First-principles data

Calculations on Ag$_2$Nb$_3$ (space group Fmmm) with PET-MAD-S 1.6 (machine-learned potential) yield a V/N of 17.7 A^3/atom. Calculations on NbSc$_2$Si$_2$ (space group P4/mbm) with r²SCAN yield a V/N of 18.0 A^3/atom.